Computed values

| formula | symmetry | case | method | remark | result |
|---|---|---|---|---|---|
| amorphous In-Ga-Zn oxide (In:Ga:Zn = 1:1:2) | - | O atom (neighbours Ga at 1.85 Å (which has 4 O), Zn at 1.90 Å (4 O), Ga at 1.93 Å (3 O); 3.07 Å from the defect) at an O vacancy (charge 0; the missing O was bonded to 1 Ga and 2 Zn; nearest metals Zn at 1.6 Å, Ga at 1.6 Å, Zn at 2.1 Å, Zn at 3.3 Å and Ga at 3.3 Å) | r²SCAN with half a core hole | such values missed their lab check; a learned potential made the glass; includes a lasting rearrangement of the glass | O K-edge NEXAFS onset shift referenced to the same atom without the defect -0.62 eV; O K-edge XAS centroid shift vs. the same atom in the defect-free structure -0.08 eV |
| θ-Al2O3 | C2/m | F on O's site next to N on O's site, charge -1, spin 1/2, on the O site with 3 Al at a mean 1.83 Å and the O site with 4 Al at a mean 1.93 Å, about C1 symmetry, nucleus: Al with 3 O at 1.77 to 1.80 Å and 1 F at 1.82 Å, with the most spin | DD-PBE0 on HSE06 geometries | this charge is never the stable one | ²⁷Al quadrupolar coupling constant 9.13 MHz; site spin magnetisation (Voronoi-cell integration) 0.284 electrons |
| Pca2_1 ZrO2 (010) slab in vacuum (6 cation layers) | - | bulk P along [001], H2O surface density of 1 per 27 Å² on each of the two faces | HSE06 on r²SCAN+rVV10 geometries | the same calculation in r2SCAN+rVV10 missed its lab check; the bare film is only metastable | integral adsorption energy per H2O, starting from the uncovered film (negative for exothermic uptake) -1.665 eV |
| gas-phase reaction Ti(N(CH3)2)4 + Si(NH2)4 → Ti(N(CH3)2)3(NH2) + Si(NH2)3(N(CH3)2) | - | second reactant: a molecular model of an amino group; surface modeled: silicon nitride | r²SCAN-D4//ωB97X-D3(BJ) | not checked against measurements | molar reaction enthalpy Δ_rH at T = 298 K 16.4 kJ mol⁻¹ |
| the reaction MoOCl4(g) + 3 SiH3N(CH3)2(g) → MoSi2(s) + SiCl4(g) + 3 CH3NCH2(g) + 5 H2(g) + H2O(g) | - | - | r²SCAN+rVV10//rev-vdW-DF2 | this method missed its lab check, putting depositions too far uphill | ΔE_elec of reaction 0.43 eV; ΔG_rxn (200 °C, each gas at 1 bar) -3.48 eV; ΔG_rxn (300 °C, each gas at 1 bar) -4.18 eV; ΔG_rxn (400 °C, each gas at 1 bar) -4.89 eV |
| amorphous GeS2 | - | one H2O molecule, at one cell's lowest site, centred 1.95 Å from the nearest atom of the undisturbed glass, closest contact O to Ge 1.94 Å | r²SCAN on r²SCAN+rVV10 geometries | not checked against measurements; a learned potential made the glass; bonds of the glass change | gas insertion energy E_ins (w.r.t. the free gas, negative for binding) -0.65 eV |
| B on Si's site near the interface of pseudomorphic Si0.75Ge0.25 on Si(001) | - | 7.6 Å from interface 1 on the Si0.75Ge0.25 side | DFT (r2SCAN) | one site in one model; shallow levels aren't counted | stable charge state across the Si0.75Ge0.25 band gap -1 e |
| Zn solute at the fcc Ir Σ7 (321)[-111] STGB | - | solute in place of Ir, solute density per area 1.21 nm⁻² | PBEsol + Landauer transport | the same calculation in r2SCAN missed its lab check on pure metals' clean boundaries; may not be converged | solute contribution to the specific grain boundary resistance 0.006 fΩ m²; areal resistance 0.729 fΩ m²; mean probability of electron backscattering at the interface 59.6 %; Landauer conductance per unit area 0.8165 ×10¹⁵ S/m² |
| cation-codoped polar orthorhombic ZrO2 containing Mg (6.25% of cation sites) and Mo (6.25% of cation sites) | - | 0 GPa, Zr28Mg2Mo2O64 quasirandom supercell, single configuration | DFT (r2SCAN) | not checked against measurements | theoretical energy band gap (counting any defect levels) 2.28 eV |
| NH2O⁻ attack on cluster-modeled low-k organosilicate (Si(OSiH3)2(OH)-CH3) in water with Si-C bond rupture | - | associative pathway, 3 additional explicit waters, etchant concentration 1 mol/L | ωB97M-V/SMD//B3LYP-D4 | this method missed its lab check | ΔG_RC relative to isolated reactants (T = 25 °C) -19.0 kJ mol⁻¹; Gibbs energy of the first transition state relative to the separated reactants (2 Si-O bonds form and H transfer, 25 °C) 107.1 kJ/mol; ΔG(INT) vs. separated reactants (adduct, 25 °C) 63.1 kJ mol⁻¹; ΔG of TS2 vs. separated reactants (Si–C cleavage + H transfer, 25 °C) 127.7 kJ mol⁻¹; ΔG(separated reactants → product complex) at 25 °C -94.9 kJ mol⁻¹ |
| one W atom adsorbed on two Cu monolayers grown pseudomorphically on Ru(0001) | - | - | RPBE | the same calculation in r2SCAN+rVV10 missed its lab check on metal adatoms; the adatom is metastable, as it's lower once it enters or rearranges the surface; it's partly embedded in the top layer; functionals disagree on its spin; the added element's arrangement is assumed | energy of adsorption from the free atom (negative for stable adsorption) -2.759 eV |
| amorphous In-Ga-Zn oxide (In:Ga:Zn = 1:3:6) | - | O atom (bonded to 1 In and 3 Zn; 3.83 Å from the defect) at interstitial H (charge +1; as a hydroxyl; nearest metals Zn at 2.3 Å, Zn at 2.4 Å, Ga at 2.5 Å, Zn at 2.6 Å and Ga at 2.7 Å) | DFT (r2SCAN) | such values missed their lab check; a learned potential made the glass; the sign means little, as η is near 1 | NQCC C_Q for ¹⁷O -2.89 MHz; electric-field-gradient (EFG) asymmetry η 0.90 |